Computed values

Q: What does r2SCAN+rVV10 give for Ag2PdCl4 (P21/c)?
A: The density is 5.11 g/cm³, the formation energy with respect to competing phases is 11 meV atom⁻¹ and the atomization energy per atom is 2.97 eV/atom.

Q: What does r²SCAN give for SiO(SO4) (I422)?
A: The density is 1.78 g/cm³ and the atomization energy per atom is 5.04 eV/atom.

When Bi2Te3 (R-3m) is measured, the density is 7.7 g/cm³ (rhombohedral, 293 K).
Task: estimate the rev-vdW-DF2 result for alpha-Bi2Te3.
Answer: density 7.56 g/cm³ and formation energy with respect to competing phases -46 meV atom⁻¹

Q: What does r2SCAN+U give for ZnFeVO4 (zinc iron vanadium oxide) (Imma)?
A: The density is 5.25 g/cm³ and the formation energy with respect to competing phases is -2 meV atom⁻¹.

Task: estimate the r²SCAN result for KLaF4 (potassium lanthanum fluoride) (P-6).
Answer: density 4.55 g/cm³, formation energy with respect to competing phases 5 meV atom⁻¹ and atomization energy per atom 5.40 eV/atom

Task: estimate the r²SCAN result for Rb3Ni4F12 (rubidium nickel fluoride) (P4/mmm).
Answer: density 4.68 g/cm³, formation energy with respect to competing phases 56 meV atom⁻¹, atomization energy per atom 4.10 eV/atom and Fermi-level density of states 0.88 per eV per atom

Task: estimate the r²SCAN result for Li4PtCdGe2 (R3m).
Answer: density 6.69 g/cm³, formation energy with respect to competing phases 13 meV atom⁻¹, atomization energy per atom 3.08 eV/atom and Fermi-level density of states 0.27 per eV per atom

Task: estimate the r²SCAN result for Li2TlGaO4 (lithium thallium gallium oxide) (I-42m).
Answer: density 6.15 g/cm³ and atomization energy per atom 4.15 eV/atom

Q: What does r²SCAN give for Os3Te8 (osmium telluride) (R-3)?
A: The density is 9.60 g/cm³, the formation energy with respect to competing phases is 89 meV atom⁻¹, the atomization energy per atom is 3.90 eV/atom and the Fermi-level density of states is 0.53 per eV per atom.

Task: estimate the r²SCAN result for V3Mo2GaC4 (vanadium molybdenum gallium carbide) (P6_3/mmc).
Answer: density 7.17 g/cm³, formation energy with respect to competing phases 104 meV atom⁻¹, atomization energy per atom 6.19 eV/atom and Fermi-level density of states 0.49 per eV per atom

Q: What does r2SCAN+rVV10 give for CrSCl (P2/c)?
A: The density is 3.43 g/cm³, the formation energy with respect to competing phases is 63 meV atom⁻¹ and the atomization energy per atom is 3.95 eV/atom.

Task: estimate the r2SCAN+rVV10 result for BaCo2Se3 (barium cobalt selenide) (Cmcm).
Answer: density 5.60 g/cm³, formation energy with respect to competing phases 56 meV atom⁻¹ and atomization energy per atom 4.33 eV/atom

Experiment gives V2O5 (α, Pmmn) a density of 3.4 g/cm³.
Q: What does r2SCAN+U give for V2O5 (vanadium oxide) (C2/m)?
A: The density is 3.19 g/cm³ and the formation energy with respect to competing phases is 37 meV atom⁻¹.

Task: estimate the r²SCAN result for the Mo-Sn compound MoSn2 (I4/mcm).
Answer: density 8.88 g/cm³, atomization energy per atom 3.98 eV/atom and Fermi-level density of states 0.402 per eV per atom

Task: estimate the r²SCAN result for NaMgPtSi (sodium magnesium platinum silicide) (P6_3mc).
Answer: density 5.82 g/cm³, atomization energy per atom 3.80 eV/atom and Fermi-level density of states 0.28 per eV per atom

Experimentally, Tc5Si3 (phase not stated) has a density of 8.968 g/cm³ (X-ray).
Q: What does r²SCAN give for Tc5Si3 (technetium silicide) (I4/mcm)?
A: The density is 8.97 g/cm³, the atomization energy per atom is 6.09 eV/atom and the Fermi-level density of states is 0.82 per eV per atom.

Task: estimate the r2SCAN+U result for double perovskite Ba2ZnMoO6.
Answer: density 6.62 g/cm³ and formation energy with respect to competing phases -24 meV atom⁻¹

Task: estimate the r2SCAN+rVV10 result for B7O9F3 (P1) (no spin).
Answer: density 2.09 g/cm³ and atomization energy per atom 6.45 eV/atom

Task: estimate the r²SCAN result for Mg2Be3Si (magnesium beryllium silicide) (P6_3/mmc).
Answer: density 2.25 g/cm³, formation energy with respect to competing phases 231 meV atom⁻¹, atomization energy per atom 3.12 eV/atom and Fermi-level density of states 0.28 per eV per atom

Q: What does r2SCAN+rVV10 give for Ta2CSe2 (R-3m)?
A: The density is 10.13 g/cm³, the formation energy with respect to competing phases is -64 meV atom⁻¹, the atomization energy per atom is 6.87 eV/atom and the Fermi-level density of states is 0.18 per eV per atom.

Q: What does GGA-PBE give for MgSc2S4 (magnesium scandium sulfide) (Fd-3m) (treated as non-magnetic)?
A: The density is 2.63 g/cm³ and the atomization energy per atom is 4.94 eV/atom.

Q: What does r2SCAN+U give for TlCoCl3 (thallium cobalt chloride) (Pm-3m)?
A: The density is 5.22 g/cm³ and the formation energy with respect to competing phases is 27 meV atom⁻¹.

Q: What does r²SCAN give for Sr14(O2)15 (P-1)?
A: The density is 4.34 g/cm³, the formation energy with respect to competing phases is 30 meV atom⁻¹ and the atomization energy per atom is 4.48 eV/atom.

Q: What does r²SCAN give for CsK2As7 (cesium potassium arsenide) (Cc)?
A: The density is 3.57 g/cm³ and the atomization energy per atom is 2.72 eV/atom.